{"compound": "Ce1 Cu4 La1", "space_group": "F-43m, no. 216", "method": "PET-OMat-S (machine-learned potential)", "polycrystalline longitudinal sound velocity [km s⁻¹]": 3.443, "aggregate shear-wave velocity V_S [km s⁻¹]": 1.444, "Debye temperature from elastic constants [K]": 186.0}